DFT results

We ran HSE06 on r2SCAN geometries on a Ga atom (bonded to 4 O; 3.67 Å from the defect) at an O vacancy (charge 0; the missing O was bonded to 1 Ga and 3 Zn; nearest metals Ga at 1.6 Å, Zn at 1.7 Å, Zn at 1.8 Å, Zn at 2.7 Å and Zn at 3.0 Å) in amorphous 1:3:6 indium-gallium-zinc oxide (remark: such values missed their lab check; a learned potential made the glass; the sign means little, as η is near 1) and found that its ⁷¹Ga quadrupole coupling constant (C_Q) is 20.0 MHz. When a Ga atom (bonded to 4 O at 1.81 to 1.89 Å) (the lower in coupling of 2 such) in amorphous In-Ga-Zn oxide (In:Ga:Zn = 1:4:1) (defect-free, quenched sample 8) is calculated with r2SCAN meta-GGA (remark: such values missed their lab check; a learned potential made the glass), the ⁷¹Ga quadrupole coupling constant (C_Q) is -22.5 MHz and the electric-field-gradient (EFG) asymmetry η is 0.24. We ran r2SCAN meta-GGA on a Ga atom (bonded to 4 O; 3.12 Å from the defect) at interstitial H (charge -1; as H on metal; nearest metals In at 1.8 Å, In at 2.1 Å, In at 2.8 Å, Ga at 3.1 Å and In at 3.2 Å) in amorphous 2:1:1 indium-gallium-zinc oxide (remark: such values missed their lab check; a learned potential made the glass; usually not the lowest form at this charge) and found that its ⁷¹Ga quadrupole coupling constant (C_Q) is 15.8 MHz and its electric-field-gradient (EFG) asymmetry η is 0.32. When a Ga atom (bonded to 5 O; to 4 O without the defect; 3.84 Å from the defect) at interstitial H (charge -1; as a hydroxyl; nearest metals Ga at 2.4 Å, In at 2.8 Å, Ga at 2.9 Å, Ga at 3.1 Å and Ga at 3.4 Å) in amorphous indium-gallium oxide (1:2 In:Ga) is calculated with HSE06 on r2SCAN geometries (remark: such values missed their lab check; a learned potential made the glass; metals trap two of the electrons, and in HSE06 such forms are almost never as stable as charge +1), the ⁷¹Ga quadrupole coupling constant (C_Q) is -28.3 MHz. We ran r2SCAN meta-GGA on a Ga atom (bonded to 4 O; 2.79 Å from the defect) at interstitial H (charge +1; as a hydroxyl; nearest metals Ga at 2.2 Å, Ga at 2.5 Å, In at 2.6 Å, Ga at 2.8 Å and Ga at 3.0 Å) in amorphous indium-gallium oxide (1:5 In:Ga) (remark: such values missed their lab check; a learned potential made the glass; the sign means little, as η is near 1) and found that its ⁷¹Ga quadrupole coupling constant (C_Q) is 12.9 MHz and its electric-field-gradient (EFG) asymmetry η is 0.93. We ran r2SCAN meta-GGA on a Ga atom (bonded to 4 O; 3.03 Å from the defect) at interstitial H (charge -1; as a hydroxyl; nearest metals Zn at 2.5 Å, Zn at 2.5 Å, Zn at 2.6 Å, Zn at 2.6 Å and Zn at 2.9 Å) in amorphous gallium-zinc oxide (1:5 Ga:Zn) (remark: such values missed their lab check; a learned potential made the glass; it may ionize in a larger cell; metals trap two of the electrons, and in HSE06 such forms are almost never as stable as charge +1; includes a lasting rearrangement of the glass) and found that its ⁷¹Ga quadrupole coupling constant (C_Q) is -16.1 MHz and its electric-field-gradient (EFG) asymmetry η is 0.62. We ran LAK on r2SCAN geometries on a Ga atom (bonded to 4 O; 2.03 Å from the defect) at an O vacancy (charge +2; the missing O was bonded to 3 Ga; nearest metals Ga at 1.6 Å, Ga at 2.0 Å, Ga at 2.1 Å, Ga at 3.6 Å and Ga at 3.6 Å) in Ga<sub>2</sub>O<sub>3</sub> in the amorphous phase (remark: such values missed their lab check; a learned potential made the glass; includes a lasting rearrangement of the glass) and found that its ⁷¹Ga quadrupole coupling constant (C_Q) is -17.2 MHz. When a Ga atom (with a share of the trapped electrons; neighbours O at 1.91, 1.92 and 1.95 Å; nearest metal In at 2.82 Å; 2.52 Å from the defect) at an O vacancy holding one H (charge -1; as H on metal; the missing O was bonded to 2 In, 1 Ga and 1 Zn; nearest metals Zn at 2.0 Å, In at 2.2 Å, In at 2.3 Å, Ga at 2.5 Å and Ga at 3.3 Å) in amorphous 4:1:1 indium-gallium-zinc oxide is calculated with r2SCAN meta-GGA (remark: such values missed their lab check; a learned potential made the glass; it may ionize in a larger cell; metals trap two of the electrons, and in HSE06 such forms are almost never as stable as charge +1; the sign means little, as η is near 1), the ⁷¹Ga quadrupole coupling constant (C_Q) is 13.2 MHz and the electric-field-gradient (EFG) asymmetry η is 0.84. When a Ga atom (bonded to 5 O; 2.40 Å from the defect) at interstitial H (charge -1; as a hydroxyl; nearest metals Ga at 2.4 Å, In at 2.6 Å, Ga at 2.8 Å, In at 3.0 Å and In at 3.1 Å) in amorphous In-Ga oxide (In:Ga = 2:1) is calculated with HSE06 on r2SCAN geometries (remark: such values missed their lab check; a learned potential made the glass; metals trap two of the electrons, and in HSE06 such forms are almost never as stable as charge +1), the ⁷¹Ga quadrupole coupling constant (C_Q) is -15.6 MHz. We ran HSE06 on r2SCAN geometries on a Ga atom (with a share of the trapped electrons; neighbours O at 1.90, 1.90, 2.23 and 2.30 Å; nearest metal Ga at 2.62 Å; 1.48 Å from the defect) at an O vacancy (charge 0; the missing O was bonded to 2 Ga and 1 Zn; nearest metals Ga at 1.5 Å, Ga at 1.5 Å, Zn at 2.3 Å, Ga at 2.9 Å and Ga at 3.3 Å) in amorphous gallium-zinc oxide (2:1 Ga:Zn) (remark: such values missed their lab check; a learned potential made the glass; the sign means little, as η is near 1) and found that its ⁷¹Ga quadrupole coupling constant (C_Q) is 26.4 MHz and its electric-field-gradient (EFG) asymmetry η is 0.87. When a Ga atom (bonded to 5 O; 3.27 Å from the defect) (the lower in coupling of 2 such) at an O vacancy (charge 0; the missing O was bonded to 3 Ga; nearest metals Ga at 1.5 Å, Ga at 1.5 Å, Ga at 2.4 Å, Ga at 2.9 Å and Ga at 3.3 Å) in amorphous gallium-zinc oxide (5:1 Ga:Zn) is calculated with LAK on r2SCAN geometries (remark: such values missed their lab check; a learned potential made the glass), the ⁷¹Ga quadrupole coupling constant (C_Q) is 13.7 MHz. We ran HSE06 on r2SCAN geometries on a Ga atom (bonded to 4 O; 3.71 Å from the defect) at an O vacancy holding one H (charge +1; as H on metal; the missing O was bonded to 1 In, 1 Ga and 1 Zn; nearest metals Ga at 1.9 Å, Zn at 1.9 Å, In at 2.2 Å, Ga at 3.5 Å and Ga at 3.5 Å) in a-InGaZnO<sub>4</sub> (cooling rate 3 K/ps) (remark: such values missed their lab check; a learned potential made the glass) and found that its ⁷¹Ga quadrupole coupling constant (C_Q) is -26.2 MHz. We ran r2SCAN meta-GGA on a Ga atom (with a share of the trapped electrons; neighbours O at 1.87, 1.88 and 1.98 Å; nearest metal Ga at 2.54 Å; 2.83 Å from the defect) at interstitial H (charge -1; as a hydroxyl; nearest metals Ga at 2.4 Å, Ga at 2.6 Å, Zn at 2.7 Å, Ga at 2.8 Å and Ga at 2.8 Å) in amorphous gallium-zinc oxide (1:1 Ga:Zn) (remark: such values missed their lab check; a learned potential made the glass; metals trap two of the electrons) and found that its ⁷¹Ga quadrupole coupling constant (C_Q) is 22.0 MHz and its electric-field-gradient (EFG) asymmetry η is 0.70. When a Ga atom (bonded to 4 O at 1.82 to 1.87 Å) in amorphous 3:2:1 indium-gallium-zinc oxide (defect-free, melt-quenched sample 5) is calculated with HSE06 on r2SCAN geometries (remark: such values missed their lab check; a learned potential made the glass), the ⁷¹Ga quadrupole coupling constant (C_Q) is 12.8 MHz. When a Ga atom (bonded to 4 O at 1.81 to 1.89 Å) in amorphous 1:3:2 indium-gallium-zinc oxide (defect-free, melt-quenched sample 6) is calculated with r2SCAN meta-GGA (remark: such values missed their lab check; a learned potential made the glass), the ⁷¹Ga quadrupole coupling constant (C_Q) is 11.1 MHz and the electric-field-gradient (EFG) asymmetry η is 0.63. When a Ga atom (bonded to 5 O; 3.97 Å from the defect) at an O vacancy holding one H (charge -1; as H on metal; the missing O was bonded to 3 In; nearest metals In at 1.8 Å, In at 2.3 Å, In at 2.5 Å, Zn at 2.9 Å and Ga at 3.0 Å) in amorphous 2:3:1 indium-gallium-zinc oxide is calculated with r2SCAN meta-GGA (remark: such values missed their lab check; a learned potential made the glass; metals trap two of the electrons, and in HSE06 such forms are almost never as stable as charge +1), the ⁷¹Ga quadrupole coupling constant (C_Q) is -8.9 MHz and the electric-field-gradient (EFG) asymmetry η is 0.25. When a Ga atom (bonded to 4 O; 3.58 Å from the defect) at interstitial H (charge +1; as a hydroxyl; nearest metals Ga at 2.5 Å, In at 2.6 Å, Ga at 2.6 Å, Ga at 2.7 Å and In at 2.8 Å) in amorphous indium-gallium oxide (1:1 In:Ga) is calculated with LAK on r2SCAN geometries (remark: such values missed their lab check; a learned potential made the glass; includes a lasting rearrangement of the glass), the ⁷¹Ga quadrupole coupling constant (C_Q) is 13.6 MHz.